Calculated properties

DFT (LDA) gives Zn and Si co-doped wurtzite AlN (16.7% and 16.7% of cation sites, respectively) ((0001) film, ε_xx = ε_yy = 0%, single SQS cell (Al₃₂Zn₈Si₈N₄₈), single ferroelectric domain) (remark: the same calculation in r2SCAN+rVV10 missed its lab check) a substrate-clamped piezoelectric constant d33,f in the out-of-plane direction of 3.47 pm/V.
DFT-r2SCAN gives w-AlN with 6.25% Zr and 2.08% compensating vacancies on the cation sublattice ((0001) film, ε_xx = ε_yy = 0%, single SQS cell (Al₄₄Zr₃N₄₈), single ferroelectric domain) (remark: the same calculation in r2SCAN+rVV10 missed its lab check) a substrate-clamped piezoelectric constant d33,f in the out-of-plane direction of 6.47 pm/V.
r2SCAN+rVV10 gives Gd-substituted wurtzite GaN (33.3% cation-site substitution) ((0001) film, ε_xx = ε_yy = 0%, single SQS cell (Ga₃₂Gd₁₆N₄₈), single ferroelectric domain) (remark: this method missed its lab check) a substrate-clamped piezoelectric constant d33,f in the out-of-plane direction of 7.08 pm/V.
DFT-PBEsol predicts that Ga-doped polar orthorhombic ZrO₂ (Pca2₁) with Ga on 12.5% of cation sites and charge-compensating vacancies on 3.12% of O sites (film orientation (001), biaxial strain 0%, alloy model: one Zr₂₈Ga₄O₆₂ SQS, domain state: single, tensor axes: 1 = long axis, 3 = P direction from the fluorite reference) (remark: not checked against measurements; the polar phase is strongly distorted) has a substrate-clamped piezoelectric constant d33,f in the out-of-plane direction of -3.06 pm/V.